Calculated properties

film of Pt (001) on VN (001) (rock salt structure)
functional: r2SCAN+rVV10
ideal work of separation (W_sep): 2.59 J m⁻²
metal–substrate work of adhesion W_a (not exceeding 2σ_metal): 2.59 J m⁻²
contact angle θ: 88 °
interface spacing: 1.88 angstrom

Be3Co on amorphous Al2O3
functional: r2SCAN with HSE06 band edges
remark: a learned potential made the glass; doubtful
hole Schottky barrier: 4.642 eV